Within HSE06, RbKCuF6 (space group P312) is found to have a sizes of the largest moments within atomic spheres (Cu) of 0.53 μB and a sizes of the largest moments within atomic spheres (F) of 0.13 μB.
Within r2SCAN, La2Ni5Pt5 (space group Pmmm) is found to have a states at the Fermi level of 0.66 per eV per atom.
YCoRu2C (space group P4/mmm) was studied in r2SCAN, where its field gradient Vzz (Ru) equals 6.55 ×10²¹ V/m², its field gradient's asymmetry (Ru) equals 0.78, its quadrupole coupling size (Ru) equals 72.9 MHz, its highest NQR line (Ru) equals 20.0 MHz, its field gradient Vzz (C) equals 0.60 ×10²¹ V/m² and its field gradient's asymmetry (C) equals 0.00.
AcP3O9 (space group C2221) was studied in r2SCAN, where its field gradient Vzz (Ac) equals 22.0 ×10²¹ V/m² and its field gradient's asymmetry (Ac) equals 0.91.
Y2Ag2Si3 (space group Cmcm) was studied in r2SCAN (remark: metallic, and in good metals electrons carry most of the heat), where its bulk over shear modulus equals 1.67, its longitudinal sound speed equals 5.60 km/s, its transverse sound speed equals 3.23 km/s, its mean sound speed equals 3.59 km/s, its Debye temperature equals 399 K and its minimum lattice thermal conductivity equals 0.94 W/(m K).
LaCuMg2S4 (space group Cmcm) was studied in r2SCAN, where its bulk modulus equals 80 GPa.
Within r2SCAN, Sr2HoOsO6 (space group C2/m) is found to have a nearest neighbours (Os–O) of 1.96 Å, a nearest neighbours (Ho–O) of 2.20 Å and a nearest neighbours (Sr–O) of 2.53 Å.
lorandite (TlAsS2) was studied in r2SCAN+rVV10, where its hole mass (at 13° from a) equals 0.73 m_e, its hole mass (at 13° from the normal to the ab plane) equals 3.3 m_e and its hole mass (along b) equals 3.5 m_e.